Q: What does r2SCAN meta-GGA give for hcp palladium in P6_3/mmc?
A: The interband part of Im ε(ω) at a photon energy of 3 eV is 11 and the interband part of Im ε(ω) at a photon energy of 5 eV is 5.4.

Task: estimate the r2SCAN meta-GGA result for Pd3S in Cmcm.
Answer: interband part of Im ε(ω) at a photon energy of 0.5 eV 60, interband part of Im ε(ω) at a photon energy of 0.75 eV 36, interband part of Im ε(ω) at a photon energy of 1 eV 25, interband part of Im ε(ω) at a photon energy of 1.25 eV 33, interband part of Im ε(ω) at a photon energy of 1.5 eV 31 and interband part of Im ε(ω) at a photon energy of 2 eV 13